- Mg4Ag2Au4InHg in No. 10: DFT (LDA) (remark: doubtful: it includes the strain energy of another functional's geometry) energy of mixing ΔE_mix (reference states: Mg4Ag6InHg and Mg4Au6InHg, both in space group P2/m) -33.21 meV atom⁻¹